DFT results

A neutral Zr vacancy in ZrTa3C4 [I4/mmm] (32-atom cell) was studied in PBEsol, where its density of states within about 0.4 eV of the Fermi level equals 0.252 states/eV per atom. Within r²SCAN+SOC, a neutral Ti vacancy in TiWSi [Pnma] (24-atom cell) is found to have a density of states within about 0.4 eV of the Fermi level of 0.374 states/eV per atom. Within PBEsol, Ag7CuAu [Cm] is found to have a density of states within about 0.4 eV of the Fermi level of 0.262 states/eV per atom, a shear modulus (Hill average) of 32.13 GPa, a Young's modulus (Hill average) of 88.91 GPa, a highest zone-centre vibration of the computed cell of 192.0 cm⁻¹, an energy of mixing from Ag7Cu2 and Ag7Au2 in the C2/m structure of 0.953 meV/atom and a Poisson's ratio (Hill average) of 0.384. Within HSE06, cadmium incorporated on the gallium sublattice (Cd<sub>Ga</sub>) in GaMg<sub>8</sub> [I4/mmm, tetragonal] (1 of 8 replaced) is found to have a density of states within about 0.4 eV of the Fermi level of 0.344 states/eV per atom. GeLaNNi<sub>2</sub> [C2/c, monoclinic] was studied in HSE12s, where its density of states within about 0.4 eV of the Fermi level equals 0.377 states/eV per atom. In<sub>5</sub>PtZr [P4/mmm, tetragonal] was studied in PBEsol, where its density of states within about 0.4 eV of the Fermi level equals 0.460 states/eV per atom. Lead incorporated on the aluminum sublattice (Pb<sub>Al</sub>) in Al<sub>2</sub>Pd [Fm-3m, cubic] (with 3.12% lead) was studied in r²SCAN-L (remark: doubtful), where its density of states within about 0.4 eV of the Fermi level equals 0.338 states/eV per atom. A neutral copper-site vacancy (V<sub>Cu</sub>) in CuGaPt<sub>2</sub> [I4/mmm, tetragonal] (32-atom supercell) was studied in r²SCAN+SOC, where its density of states within about 0.4 eV of the Fermi level equals 0.273 states/eV per atom.